First-principles data

Formula, Symmetry, Theory, C44 [GPa], Poisson's ratio (Voigt–Reuss–Hill average), Longitudinal acoustic velocity (polycrystalline average) [km s⁻¹], vt (polycrystal) [km s⁻¹], θD^el [K]
tetragonal Ga6CuLa, P4/mmm, PET-OMAD-S (machine-learned potential), 34.43, 0.339, 3.830, 1.890, 240.0